First-principles data

Within r2SCAN+rVV10, the reaction O-WF5* + H2O → O-WF4(OH)* + HF (co-reactant's ligand exchange; following O-H* + WF6 → O-WF5* + HF; the grafted W is bonded to one O of the surface) on α-cristobalite SiO2(101) with 4.9 single silanols per nm² (1.63 nm² cell) is found to have a lower bound on ν‡ (imaginary mode, absolute value) of 28 cm^-1. The reaction O-H* + SiH(NMe2)3 → O-SiH(NMe2)2* + HNMe2 (first ligand exchange) on Si(100)-(2×1), with one OH and one H on each dimer, and every OH on the same side of the row (1.18 nm² cell) was studied in r2SCAN+rVV10 (remark: so low a frequency is only rough), where its imaginary wavenumber of the transition state (lower limit) equals 94 cm^-1. The etch step (*Ge)(*Si)GeCl2 + Cl2(g) → (*Si)GeCl3 + *GeCl (Cl2 breaking the Ge-Ge back bond; once the site has reacted with 1 Cl2) on Si0.5Ge0.5(100)(2×1) with two Cl per dimer (one on each atom) (at the Ge that starts bonded to Cl at 2.18, Cl at 2.27, Si at 2.44 and Ge at 2.52 Å, whose 2.52 Å bond breaks, 1.22 nm² cell) was studied in r2SCAN+rVV10 (remark: includes the strain of a crowded layer; one random arrangement of the alloy; so low a frequency is only rough), where its lower bound for the imaginary wavenumber at the transition state equals 34 cm^-1.